gaseous Mo(Me-amd)⁻, septet, anion of: (N,N'-dimethylacetamidinato)molybdenum
functional: ωB97M-V//ωB97X-D3(BJ)
remark: the triplet is spin-contaminated, so the true gap may differ much; a ground state's spin is unsure
electronic energy of the triplet relative to the septet: 0.71 eV

gaseous Mo(MeCp)⁻, septet, anion of: (methylcyclopentadienyl)molybdenum
functional: ωB97M-V//ωB97X-D3(BJ)
electronic energy of the triplet relative to the septet: 0.63 eV